According to r2SCAN, Nb3Si2 (P4/mbm) has an elastic constant C33 of 312.9 GPa, an elastic constant C44 of 137.8 GPa, a Poisson's ratio (Hill average) of 0.249, a longitudinal speed of sound in a polycrystal of 7.236 km/s, a transverse speed of sound in a polycrystal of 4.185 km/s and an elastic Debye temperature of 550.3 K.

At the HSE06 level, Al₆Pt₂CoRu (P3m1, trigonal) shows an elastic constant C33 of 288.9 GPa, an elastic constant C44 of 63.27 GPa, a Poisson's ratio (Hill average) of 0.320, a longitudinal speed of sound in a polycrystal of 5.665 km/s, a transverse speed of sound in a polycrystal of 2.917 km/s and an elastic Debye temperature of 394.0 K.

At the PBEsol level, BiTlSTe (R3m, rhombohedral) (cell parameters taken from KBiSTe) shows an elastic constant C33 of 27.83 GPa, an elastic constant C44 of 19.00 GPa, a Poisson's ratio (Hill average) of 0.238, a longitudinal speed of sound in a polycrystal of 2.520 km/s, a transverse speed of sound in a polycrystal of 1.478 km/s and an elastic Debye temperature of 155.2 K.

At the PBEsol level, CuCoCaSi₂ (I4̄m2, tetragonal) shows an elastic constant C33 of 184.4 GPa, an elastic constant C44 of 69.94 GPa, a Poisson's ratio (Hill average) of 0.279, a longitudinal speed of sound in a polycrystal of 6.320 km/s, a transverse speed of sound in a polycrystal of 3.498 km/s and an elastic Debye temperature of 469.1 K.

At the LDA level, Sc2SeTe2 (R-3m) shows an elastic constant C33 of 54.47 GPa, an elastic constant C44 of 18.50 GPa and a Poisson's ratio (Hill average) of 0.216.

According to r2SCAN, TiSrF₆ (R3̄m, rhombohedral) (cell parameters taken from SrCrF₆) has an elastic constant C33 of 175.8 GPa, an elastic constant C44 of 26.36 GPa, a Poisson's ratio (Hill average) of 0.333, a longitudinal speed of sound in a polycrystal of 5.467 km/s, a transverse speed of sound in a polycrystal of 2.737 km/s and an elastic Debye temperature of 394.3 K.

At the r2SCAN level, Ta₄BC (P4/mbm, tetragonal) shows an elastic constant C33 of 450.7 GPa, an elastic constant C44 of 151.9 GPa, a Poisson's ratio (Hill average) of 0.235, a longitudinal speed of sound in a polycrystal of 5.650 km/s, a transverse speed of sound in a polycrystal of 3.326 km/s and an elastic Debye temperature of 463.8 K.

At the r2SCAN level, ScAsTe (P4/nmm, tetragonal) shows an elastic constant C33 of 78.09 GPa, an elastic constant C44 of 32.61 GPa, a Poisson's ratio (Hill average) of 0.268, a longitudinal speed of sound in a polycrystal of 4.466 km/s, a transverse speed of sound in a polycrystal of 2.513 km/s and an elastic Debye temperature of 295.5 K.

At the PBEsol level, SnCs₂Cl₄I₂ (I4/mmm, tetragonal) shows an elastic constant C33 of 11.65 GPa, an elastic constant C44 of 6.27 GPa, a Poisson's ratio (Hill average) of 0.295, a longitudinal speed of sound in a polycrystal of 2.093 km/s, a transverse speed of sound in a polycrystal of 1.128 km/s and an elastic Debye temperature of 114.7 K.

According to PBEsol, AgCaTeF (P4/nmm, tetragonal) has an elastic constant C33 of 76.54 GPa, an elastic constant C44 of 29.15 GPa, a Poisson's ratio (Hill average) of 0.310, a longitudinal speed of sound in a polycrystal of 3.953 km/s, a transverse speed of sound in a polycrystal of 2.074 km/s and an elastic Debye temperature of 254.2 K.

At the r2SCAN level, AgRu₄Ir (P3m1, trigonal) shows an elastic constant C33 of 430.1 GPa, an elastic constant C44 of 67.85 GPa, a Poisson's ratio (Hill average) of 0.305, a longitudinal speed of sound in a polycrystal of 5.569 km/s, a transverse speed of sound in a polycrystal of 2.948 km/s and an elastic Debye temperature of 404.9 K.

According to r2SCAN, Ir₆AgRh (P4/mmm, tetragonal) has an elastic constant C33 of 471.3 GPa, an elastic constant C44 of 171.8 GPa, a Poisson's ratio (Hill average) of 0.290, a longitudinal speed of sound in a polycrystal of 5.160 km/s, a transverse speed of sound in a polycrystal of 2.804 km/s and an elastic Debye temperature of 382.4 K.

According to HISS, ZrFeSi (P4/nmm) has an elastic constant C33 of 244.6 GPa, an elastic constant C44 of 79.03 GPa, a Poisson's ratio (Hill average) of 0.224, a longitudinal speed of sound in a polycrystal of 6.803 km/s, a transverse speed of sound in a polycrystal of 4.059 km/s and an elastic Debye temperature of 540.8 K.

At the r2SCAN level, RuCu2Al3 (P-3m1) shows an elastic constant C33 of 309.4 GPa, an elastic constant C44 of 55.80 GPa, a Poisson's ratio (Hill average) of 0.304, a longitudinal speed of sound in a polycrystal of 6.287 km/s, a transverse speed of sound in a polycrystal of 3.334 km/s and an elastic Debye temperature of 471.5 K.

According to r2SCAN, MnCd₄Se₄Te (I4̄, tetragonal) has an elastic constant C33 of 60.35 GPa, an elastic constant C44 of 21.54 GPa, a largest spin moment on one atom of 4.453 μB, a Poisson's ratio (Hill average) of 0.362, a longitudinal speed of sound in a polycrystal of 3.584 km/s and a transverse speed of sound in a polycrystal of 1.667 km/s.

At the r2SCAN level, PbHg₂SiP₄ (I4̄, tetragonal) shows an elastic constant C33 of 93.50 GPa, an elastic constant C44 of 45.31 GPa, a Poisson's ratio (Hill average) of 0.289, a longitudinal speed of sound in a polycrystal of 4.129 km/s, a transverse speed of sound in a polycrystal of 2.249 km/s and an elastic Debye temperature of 259.1 K.

According to PBEsol, Al₃PtNi₂ (P3m1, trigonal) has an elastic constant C33 of 334.1 GPa, an elastic constant C44 of 62.25 GPa, a Poisson's ratio (Hill average) of 0.317, a longitudinal speed of sound in a polycrystal of 5.448 km/s, a transverse speed of sound in a polycrystal of 2.820 km/s and an elastic Debye temperature of 396.2 K.

At the r2SCAN level, LiBa2CuAs2 (P-6m2) shows an elastic constant C33 of 79.31 GPa, an elastic constant C44 of 32.50 GPa, a Poisson's ratio (Hill average) of 0.214, a longitudinal speed of sound in a polycrystal of 4.173 km/s, a transverse speed of sound in a polycrystal of 2.516 km/s and an elastic Debye temperature of 278.5 K.

At the PBEsol level, Al₂CrTa₃C₂ (P3m1, trigonal) shows an elastic constant C33 of 327.0 GPa, an elastic constant C44 of 156.8 GPa, a Poisson's ratio (Hill average) of 0.236, a longitudinal speed of sound in a polycrystal of 5.959 km/s, a transverse speed of sound in a polycrystal of 3.502 km/s and an elastic Debye temperature of 487.2 K.

According to PBEsol, PbMo₃Nb₃Ge (R3, rhombohedral) has an elastic constant C33 of 322.4 GPa, an elastic constant C44 of 112.4 GPa, a Poisson's ratio (Hill average) of 0.295, a longitudinal speed of sound in a polycrystal of 5.702 km/s, a transverse speed of sound in a polycrystal of 3.076 km/s and an elastic Debye temperature of 400.3 K.

At the PBEsol level, Nb2TiGeC4 (P3m1) shows an elastic constant C33 of 180.2 GPa, an elastic constant C44 of 61.99 GPa, a Poisson's ratio (Hill average) of 0.381, a longitudinal speed of sound in a polycrystal of 6.591 km/s, a transverse speed of sound in a polycrystal of 2.888 km/s and an elastic Debye temperature of 411.4 K.

According to HSE06, Ga₂CdO₄ (R3m, rhombohedral) has an elastic constant C33 of 303.3 GPa, an elastic constant C44 of 41.00 GPa, a Poisson's ratio (Hill average) of 0.367, a longitudinal speed of sound in a polycrystal of 6.112 km/s, a transverse speed of sound in a polycrystal of 2.799 km/s and an elastic Debye temperature of 416.9 K.

According to HSE06, AlPtMg₂ (P6₃/mmc, hexagonal) has an elastic constant C33 of 132.5 GPa, an elastic constant C44 of 58.40 GPa, a Poisson's ratio (Hill average) of 0.270, a longitudinal speed of sound in a polycrystal of 5.108 km/s, a transverse speed of sound in a polycrystal of 2.869 km/s and an elastic Debye temperature of 364.6 K.

According to PBEsol, AlNi₂Ti₃ (P4/mmm, tetragonal) has an elastic constant C33 of 194.4 GPa, an elastic constant C44 of 64.35 GPa, a Poisson's ratio (Hill average) of 0.351, a longitudinal speed of sound in a polycrystal of 6.032 km/s, a transverse speed of sound in a polycrystal of 2.887 km/s and an elastic Debye temperature of 400.6 K.

According to PBEsol, Ag₂Pt₅Zr (I4/mmm, tetragonal) (cell parameters taken from ZrPt₅Cu₂) has an elastic constant C33 of 391.1 GPa, an elastic constant C44 of 175.1 GPa, a Poisson's ratio (Hill average) of 0.361, a longitudinal speed of sound in a polycrystal of 5.005 km/s, a transverse speed of sound in a polycrystal of 2.334 km/s and an elastic Debye temperature of 320.1 K.

According to PBEsol, MgAl2HfO6 (R3) has an elastic constant C33 of 277.9 GPa, an elastic constant C44 of 100.8 GPa, a Poisson's ratio (Hill average) of 0.268, a longitudinal speed of sound in a polycrystal of 7.376 km/s, a transverse speed of sound in a polycrystal of 4.151 km/s and an elastic Debye temperature of 644.8 K.

At the PBEsol level, Ni₆HfGe₆ (P6/mmm, hexagonal) shows an elastic constant C33 of 383.4 GPa, an elastic constant C44 of 65.40 GPa, a Poisson's ratio (Hill average) of 0.316, a longitudinal speed of sound in a polycrystal of 5.321 km/s, a transverse speed of sound in a polycrystal of 2.759 km/s and an elastic Debye temperature of 390.3 K.

At the r²SCAN+D3(BJ) level, NbMo3S7Se (P3m1) shows an elastic constant C33 of 55.34 GPa, an elastic constant C44 of 13.69 GPa and a Poisson's ratio (Hill average) of 0.240.

According to r2SCAN, Zr₆SiAs₂ (P6̄2m, hexagonal) (cell parameters taken from Zr₆SiSb₂) has an elastic constant C33 of 166.1 GPa, an elastic constant C44 of 62.90 GPa, a Poisson's ratio (Hill average) of 0.229, a longitudinal speed of sound in a polycrystal of 5.221 km/s, a transverse speed of sound in a polycrystal of 3.095 km/s and an elastic Debye temperature of 365.6 K.

At the PBEsol level, hP12-WB₂ shows an elastic constant C33 of 714.4 GPa, an elastic constant C44 of 240.2 GPa, a Poisson's ratio (Hill average) of 0.221, a longitudinal speed of sound in a polycrystal of 7.180 km/s, a transverse speed of sound in a polycrystal of 4.299 km/s and an elastic Debye temperature of 679.4 K.

At the PBEsol level, NbCu₃S₄ (I4̄2m, tetragonal) (cell parameters taken from Cu₃NbSe₄) shows an elastic constant C33 of 60.60 GPa, an elastic constant C44 of 24.86 GPa, a Poisson's ratio (Hill average) of 0.247, a longitudinal speed of sound in a polycrystal of 4.050 km/s, a transverse speed of sound in a polycrystal of 2.346 km/s and an elastic Debye temperature of 280.0 K.

At the r2SCAN level, Ti₆Ge₂Pt (P6̄2m, hexagonal) (cell parameters taken from Ti₆Ge₂Si) shows an elastic constant C33 of 160.6 GPa, an elastic constant C44 of 90.99 GPa, a Poisson's ratio (Hill average) of 0.334, a longitudinal speed of sound in a polycrystal of 5.773 km/s, a transverse speed of sound in a polycrystal of 2.885 km/s and an elastic Debye temperature of 382.0 K.